Simulation summary

formula & symmetry & system & theory & remark & result \\
\hline
orthorhombic Ba$_{4}$BrGeITe & Imma & ordered Imma structure with 50% unlike-atom pairs & DFT-PBEsol & - & volume 40.4 Å³/atom \\
BaGeTeO6 & P-6c2 & - & SevenNet-l3i5 (machine-learned potential) & - & Hill shear modulus 41.71 GPa; modulus of elasticity (Hill average) 108.4 GPa; second-order elastic constant C$_{11}$ 195.8 GPa; second-order elastic constant C$_{12}$ 93.68 GPa; second-order elastic constant C$_{13}$ 42.22 GPa; second-order elastic constant C$_{33}$ 113.4 GPa \\
cubic Ba$_{2}$O$_{6}$PbU & Fm$\bar{3}$m & - & r²SCAN0 & - & computed energy gap 3.55 eV \\
triclinic Ag$_{2}$BeS$_{4}$Si & P1 & - & DFT-HSE06 & - & configurational energy (I$\bar{4}$ ordering taken as zero) 38.91 meV/atom \\
Co2NiCu2Al5 & Cm & - & vdW-DF & - & density of electronic states g(E) within roughly 0.2 eV on either side of the Fermi level 0.534 states/eV per atom \\
rhombohedral Al$_{4}$Co$_{2}$CuNi & R$\bar{3}$m & - & DFT-r2SCAN & - & volume 11.8 Å³/atom \\
monoclinic As$_{5}$Ga$_{4}$In & Cm & - & MACE-MPA-0 (machine-learned potential) & - & incompressibility 59 GPa \\
I5 Tl1 Zn2 & #5 & on the lattice of CsZn2I5 & DFT-PBEsol & - & hole eff. mass (directional harmonic avg.) 1.899 m_e \\
orthorhombic C$_{2}$H$_{10}$N$_{2}$Se$_{5}$ & P2$_{1}$2$_{1}$2 & - & rVV10 & - & volume 15.0 Å³/atom \\
monoclinic Be$_{3}$Ge$_{4}$MgP$_{8}$ & C2 & -2.25% isotropic strain within the (001) plane & DFT-HSE06 & - & length of lattice vector a 7.305 Å; lattice constant b 10.34 Å; lattice parameter c 7.580 Å; crystallographic density D$_{x}$ 3.422 g/cc; average nearest-neighbor distance 2.199 Å; shortest P nearest-neighbour distance 2.114 Å \\
Au2Cu2O3 & I41/amd & on the lattice of Ag2Cu2O3 & DFT-PBEsol & doubtful & density of electronic states g(E) within roughly 0.4 eV on either side of the Fermi level 0.477 states/eV per atom; max. atomic spin moment m$_{s}$ 0.181 μ_B \\
orthorhombic Ca$_{2}$GeSe$_{4}$ & Cmmm & - & DFT-PBEsol & without LO-TO splitting & highest Γ-point phonon frequency 242 cm^-1 \\